Simulation summary

We ran mBEEF on neutral V(Cd) (site 2 of 3) in monoclinic Ga2Cd3GeO8 in Cm (28-atom cell, from the pure elements) (remark: doubtful: it includes the strain energy of another functional's geometry) and found that its formation energy is 3.59 eV.

We ran r2SCAN meta-GGA on a neutral Ni-on-Cu antisite (next to 4 Al and 8 Cu) in NiCu5Al2 in P4/mmm (32-atom cell, from the pure elements) and found that its formation energy is -0.26 eV.

We ran r²SCAN-L on neutral V(As) (site 1 of 2) in hexagonal Y4As3Te in P63/mmc (48-atom cell, from the pure elements) (remark: doubtful: it includes the strain energy of another functional's geometry) and found that its formation energy is 4.03 eV.

When neutral Si(Rh) in tetragonal Rh2TiSi in I4/mmm (32-atom cell, from the pure elements) is calculated with SevenNet-l3i5 (machine-learned potential), the formation energy is 1.04 eV.

When neutral V(Y) (site 1 of 2) in tetragonal Y8Si5As in I-4 (28-atom cell, from the pure elements) is calculated with r²SCAN+rVV10, the formation energy is 2.96 eV.

When neutral V(W) in monoclinic Mo5WC3 in Cm (36-atom cell, from the pure elements) is calculated with r2SCAN meta-GGA, the formation energy is 2.19 eV.

When a neutral Sn-on-Te antisite (site 6 of 7) in Sn4Ge4SeTe7 in P1 (32-atom cell, from the pure elements) is calculated with LAK (remark: doubtful: it includes the strain energy of another functional's geometry), the formation energy is 1.34 eV.

We ran DFT (PBEsol) on neutral O(i) in tetragonal ZnHgSe2 in P-4m2 (32-atom cell, from the pure elements) and found that its formation energy is -0.04 eV.